First-principles data

LaP2 [Fm-3m] was studied in DFT (PBEsol), where its lowest optical phonon at the zone centre (negative if imaginary) equals 188.7 cm⁻¹.
Within DD-r2SCANH, MgCu<sub>2</sub>SiSSe<sub>3</sub> [#8] is found to have a calculated band gap of 2.47 eV.